a free-standing (011) film of 8 cation layers cut from polar orthorhombic (Pca21) Hf0.5Zr0.5O2, polar axis c, Hf and Zr in alternate planes, with 1 NH3 taken up on each face per 37 Å² cell / r2SCAN+rVV10 (remark: not checked against measurements; includes the effect of the field from its faces' net charge; it may have no barrier to the lower form; rough, as the bare film leaves this phase; only metastable) / E_ads per NH₃ on the clean slab (negative if exothermic): -0.587 eV
(001)-oriented anatase TiO₂ after surface hydroxylation (4.7 × 10¹⁴ terminal OH groups/cm²), C atom (in C4H12N, which has no bond to the surface; bonded to 2 H, N and C) of reacted BuNH2 (turned into C4H12N (with H from the slab, with no bond to the surface)), at a coverage of 0.78/nm² / r2SCAN+rVV10 (remark: the real surface's full reconstruction is left out; other products may be lower) / bond distance R(C–H): 1.09 Å / bond distance R(C–N): 1.49 Å / carbon–carbon bond length: 1.52 Å / height relative to the topmost heavy atom of the surface before adsorption: 1.9 Å
4H-SiC (space group P63mc), Al on Si's site, on the hexagonal site of Si, net spin 1 μB at charge 0 and 0 μB at charge -1 / HISS (remark: such values missed their lab check) / emission bandwidth at 0 K for electron capture by a center of charge 0: 0.51 eV
gas-phase reaction RhCl(CO)2 → RhCl(CO) + CO / PBE0-D3(BJ) (remark: not checked against measurements; spin-orbit coupling is treated only roughly) / reaction enthalpy at 298 K: 196.3 kJ/mol / ΔS at 298 K and 1 bar: 142 J/(mol K)
cubic diamond (carbon), interstitial Mg atom, 1 × 10²⁰ neutral defects per cubic centimeter / PBEsol (partly with r2SCAN force constants) + T-matrix and Boltzmann transport (remark: the same calculation in r2SCAN missed its lab check; from a small supercell, whose images affect the defect strongly) / phonon thermal conductivity at 300 K including only the defect's force-constant perturbation and not its mass: 523 W m-1 K-1
N_O in a-InGaZnO₄, O site whose first shell was Zn (1.92, 1.95, 2.22 Å) and In (2.09 Å), electron chemical potential at the CBM, atomic chemical potentials set by ½N₂ and ½O₂ / HSE06 (remark: a learned potential made the glass; not checked against measurements, and a related check on crystals missed; one site in one model) / formation energy in charge state +1: 5.67 eV / formation energy in charge state -1: 4.15 eV
gaseous Mn(allyl), name: (allyl)manganese / ωB97M-V without VV10//ωB97X-D3(BJ) (remark: not checked against measurements) / average static electronic dipole polarizability: 13.0 Å³
diamond cubic Si (space group Fd-3m), Cu on Si's site, in its lowest form at each charge / HSE06 / defect relaxation volume in charge state -2 at EF = E_VBM: -3.1 Å³ / relaxation volume at charge -2, Fermi level at the bottom of the conduction band: 2.6 Å³ / minimum dE_f/dε over defect orientations for biaxial tensile strain in the (001) plane, q = -2, EF at the VBM: -54 meV/% / (dE_f/dε_∥)_max over orientations, (001) biaxial strain, tension positive, q = -2, EF = E_VBM: 63 meV/% / minimum ∂E_form/∂ε over orientations, uniaxial tension along [110] with lateral relaxation, charge state -2, Fermi level at Ev: -25 meV/% / maximum strain derivative of the defect formation energy over orientations, uniaxial tension along [110], charge state -2, Fermi level at the VBM: 29 meV/%
TiAl₂ (space group Cmmm, #65), 0.2 at.% Al excess, a < b / RPBE + dilute-defect thermodynamics (remark: the same calculation in r2SCAN missed its lab check on diffusion in compounds) / effective activation energy for diffusion via Al vacancies along the b axis at 300 °C (formation + migration): 3.43 eV / effective activation energy for diffusion via Ti vacancies along the b axis at 300 °C (formation + migration): 2.74 eV / apparent b-axis diffusion activation energy at 300 °C, Ti antisite–vacancy complex mechanism, formation plus migration: 5.63 eV / effective activation energy for diffusion via Al interstitials along the b axis at 300 °C (formation + migration): 4.94 eV
amorphous SiO₂ with 4.1 OH per 100 Å² of surface, reaction O-H* + HfCp(OMe)3 → O-Hf(C5H5)(OMe)2* + MeOH (HfCp(OMe)3 = (cyclopentadienyl)trimethoxohafnium) at a full inhibitor layer of acetic acid (bound by AcOH + OH* → C2H3O2* + H2O; 3.4 per nm²), less one molecule per cell,, surface cell area 1.45 nm² / r2SCAN+rVV10 (remark: one patch of a glass that a learned potential made; the slab has a lower form) / Bader charge of the reacting H atom at the transition state: 0.65 e / Bader charge of the reacting Hf atom at the transition state: 2.55 e
a 5-atom Mn cluster on W(110), lowest form found, unreacted with the surface / r2SCAN+rVV10 (remark: this method missed its lab check) / −E_form per atom of the adsorbed cluster, relative to isolated adatoms (positive = stable): 0.23 eV / adatom detachment energy (one atom, final state an isolated adatom): 0.37 eV / binding energy per atom relative to free atoms (positive = bound): 3.74 eV / fragmentation energy into adsorbed clusters of 3 and 2 atoms: 0.53 eV
bulk solid ZnO (space group P63mc), etch reaction ZnO(s) + 2 HCl(g) + 2 PMe3(g) → ZnCl2(PMe3)2(g) + H2O(g) / rev-vdW-DF2//r2SCAN+rVV10 (remark: only r2SCAN+rVV10 has a lab check's verdict) / net reaction energy per atom removed: -2.03 eV
SiMe2(NMe2)2 adsorbed on a free monolayer of WSe2, adsorbed without dissociation, 0.66/nm² / r2SCAN+rVV10 / deformation energy of the substrate: 0.00 eV / adsorbate strain energy (distortion/interaction analysis): 0.05 eV / interaction energy of adsorbate and substrate frozen in their adsorbed geometries: -0.58 eV / nonlocal dispersion component of E_ads: -0.45 eV
θ-alumina (space group C2/m, #12), oxygen–aluminum divacancy, energetically preferred configuration in each charge state / DD-r2SCAN (remark: not checked against measurements) / relaxation volume in charge state 0: -3.4 Å³
gaseous GaCl(NMe2), name: chloro(dimethylamido)gallium / binary-encounter-Bethe (BEB) theory on Hartree-Fock orbitals with an ωB97M-V threshold (remark: not checked against measurements) / total electron-impact ionization cross section at 70 eV: 13.6 Å² / total electron-impact ionization cross section at 100 eV: 13.2 Å² / total electron-impact ionization cross section at 200 eV: 10.6 Å² / total electron-impact ionization cross section at 500 eV: 6.39 Å² / total electron-impact ionization cross section at 1000 eV: 3.95 Å²
reaction NO* → N* + O* on Mo/Si-terminated tetragonal MoSi2(110) / rev-vdW-DF2 / transition-state N–O bond length for the bond being broken: 1.66 Å / modulus of the imaginary harmonic frequency of the transition structure on a rigid slab: 326 cm⁻¹ / q_ads(TS), net Bader charge: -2.04 e / E_ZPE(TS) − E_ZPE(IS): -0.03 eV